[r2SCAN meta-GGA] cubic silicon (Fd3̄m, No. 227), cleavage through a sheet of Bi on Si sites in the (100) plane, Bi areal density 1.69 nm⁻², i.e. 1 per 4 in-plane primitive cells, uncharged cell, interlayer spacing 1.36 Å at the cut (remark: on a k-mesh that may miss the band edges): theoretical band gap (at a rigid opening of 2.2 Å) = 0.00 eV
[r2SCAN meta-GGA] β-Si3N4 (P63/m), P on Si's site next to interstitial O, in its lowest form at each charge (remark: the supercell may bias an open shell's anisotropy; not checked against measurements): lowest principal value of the elastic dipole (positive if it expands the crystal) (charge 0) = -9.9 eV, middle principal value of the elastic dipole (positive if it expands the crystal) (charge 0) = 7.5 eV, highest principal value of the elastic dipole (positive if it expands the crystal) (charge 0) = 11.6 eV
[r²SCAN with semicore states] a-InGaZnO (In:Ga:Zn = 4:2:3), Zn atom (bonded to 4 O at 1.94 to 2.14 Å), pristine structure from quench run 4 (remark: such values missed their lab check; a learned potential made the glass): quadrupole coupling C_Q of ⁶⁷Zn = 25.7 MHz
[rev-vdW-DF2] CH₃C(N)NC(ads) → CH₃CN(ads) + CN(ads) on Ir(111) (remark: not checked against measurements): reaction energy (each species adsorbed separately) = 0.51 eV
[rev-vdW-DF2] CH₂C(O)O + O → CHC(O)O + OH reaction with all species adsorbed on Rh(111) (remark: this method missed its lab check): activation barrier from the separately adsorbed reactants = 1.69 eV
[RPBE on r²SCAN geometries] cubic scandium trialuminide (Pm3̄m, No. 221), Ag diffusing by the vacancy mechanism, on the Al sublattice, in a pair with one Al vacancy (remark: not checked against measurements): solute-vacancy binding energy (positive if they attract) = -0.07 eV
[BEEF-vdW on rescaled rev-vdW-DF2 geometries] Co/Si-terminated CoSi(100) with one Si atom 0.6 Å below the surface replaced by Sn, optimized geometry has Sn off its nominal site (remark: the same calculation in rev-vdW-DF2 missed its lab check on pure metals): segregation energy (from the like site 4.4 Å deep, negative if this site is favored) = -1.58 eV
[rev-vdW-DF2] the reaction Al(acac)(CH3)2* → Al(acac)(CH3)* + CH3* on Mo(111), acac: acetylacetonate: Al-C distance in the transition state (breaking bond) = 3.58 Å, magnitude of the transition state's imaginary frequency (rigid slab) = 112 cm-1, net Bader charge on the adsorbate in the transition state = -0.83 e, zero-point correction to the forward barrier = -0.01 eV